Computed values

Compound  Space group  Case  Method  Atomic volume [Å^3/atom]
VPtTe4  P2/m, No. 10  at a pressure of 6 GPa  PET-OMat-S (machine-learned potential)  23.8
In2Al3P4As  R3m, No. 160  -  GGA-PBEsol  22.8